Simulation summary

Fe2Mn2VTaGe2 (space group P-4m2, No. 115)
functional: r2SCAN+SOC
Mn orbital magnetic moment (spin quantization axis along c): 0.023 μ_B
orbital moment μL of Ta with magnetisation parallel to [110]: -0.044 μ_B
orbital moment μL of V with magnetisation parallel to [110]: -0.030 μ_B